Simulation summary

crystal  space group  functional  result
Al2Ir3V  P4/mmm  r²SCAN  compression modulus 256 GPa
FOSc  P4_12_12  r²SCAN + spin-orbit coupling  VB spin splitting 0.00 meV; conduction-band spin splitting 0.00 meV